Computed values

a-Se0.51Sb0.24As0.17Te0.08
functional: r2SCAN
remark: a learned potential made the glass
static dielectric constant: 19.190

a-Te0.59Se0.36Ge0.05
functional: r2SCAN
static dielectric constant: 19.043

a-Te0.76Se0.18In0.06
functional: r2SCAN
static dielectric constant: 31.520

amorphous silicon-hydrogen (71 at.% Si and 29 at.% H, ρ = 2.209 g/cm³)
functional: r2SCAN
remark: a learned potential made the glass
static dielectric constant: 19.112

a-Al0.31Bi0.17Ge0.11Te0.41O1.76
functional: r2SCAN
remark: a learned potential made the glass
static dielectric constant: 14.334

a-S0.73Te0.22Sb0.05
functional: r2SCAN
static dielectric constant: 8.712

a-Bi0.61Al0.15Ti0.13Ge0.11O1.62
functional: r2SCAN
remark: a learned potential made the glass
static dielectric constant: 27.583

amorphous Ga17Se83
functional: r2SCAN
static dielectric constant: 11.322

amorphous Sb22Se78
functional: r2SCAN
static dielectric constant: 14.030

a-Si0.68C0.22O0.1 (ρ = 2.239 g/cm³)
functional: r2SCAN
remark: a learned potential made the glass
static dielectric constant: 14.761

a-Bi0.69Te0.31O1.66
functional: r2SCAN
remark: a learned potential made the glass
static dielectric constant: 28.864

a-Se0.55Te0.23Sb0.17Ge0.05
functional: r2SCAN
static dielectric constant: 20.193

amorphous Ga18Te82
functional: r2SCAN
static dielectric constant: 25.613

a-Bi0.61Nb0.39O1.89
functional: r2SCAN
remark: a learned potential made the glass
static dielectric constant: 27.810

a-S0.73Te0.2As0.07
functional: r2SCAN
static dielectric constant: 7.747

a-Se0.72Te0.15As0.13
functional: r2SCAN
static dielectric constant: 11.520

a-Bi0.4Nb0.19Te0.41O1.9
functional: r2SCAN
remark: a learned potential made the glass
static dielectric constant: 26.482

a-Se0.88Sb0.12
functional: r2SCAN
static dielectric constant: 10.037

a-Ta0.81Bi0.19O2.31
functional: r2SCAN
remark: a learned potential made the glass
static dielectric constant: 21.648

a-Ge0.42Te0.29Se0.22As0.07
functional: r2SCAN
remark: a learned potential made the glass
static dielectric constant: 19.596

a-Se0.5As0.21Sb0.16Te0.13
functional: r2SCAN
static dielectric constant: 14.904

a-Te0.58Se0.26As0.16
functional: r2SCAN
static dielectric constant: 24.454

amorphous In14Sb10Se76
functional: r2SCAN
static dielectric constant: 14.698

a-Se0.57Te0.37Ge0.06
functional: r2SCAN
static dielectric constant: 16.021

a-Se0.51Sb0.37S0.12
functional: r2SCAN
static dielectric constant: 22.077

a-Te0.54S0.39Ge0.07
functional: r2SCAN
static dielectric constant: 19.446

amorphous Sb37Se63
functional: r2SCAN
static dielectric constant: 24.550

a-Ta0.55Bi0.35Ti0.1O2.1
functional: r2SCAN
remark: a learned potential made the glass
static dielectric constant: 24.649

a-Se0.55Te0.4In0.05
functional: r2SCAN
static dielectric constant: 17.340